ScCr2Te4 [C2/m] / r2SCAN+rVV10 / mean Bader basin volume (Sc) 11.7 Å³ / mean Bader basin volume (Cr) 12.8 Å³ / mean Bader basin volume (Te) 36.6 Å³
TiCs₃F₇ [P4/mbm] / DFT (r2SCAN) / mean Bader basin volume (Cs) 34.9 Å³ / mean Bader basin volume (Ti) 6.4 Å³ / mean Bader basin volume (F) 16.0 Å³
Fe₃Sb₂O₄Br₄ [Cmce] / r2SCAN+U+rVV10 / mean Bader basin volume (Fe) 12.0 Å³ / mean Bader basin volume (Sb) 22.4 Å³ / mean Bader basin volume (O) 14.4 Å³ / mean Bader basin volume (Br) 35.9 Å³
Fe₂LaGeSi [I4mm] / DFT (r2SCAN) / mean Bader basin volume (La) 20.7 Å³ / mean Bader basin volume (Fe) 14.1 Å³ / mean Bader basin volume (Ge) 20.8 Å³ / mean Bader basin volume (Si) 19.0 Å³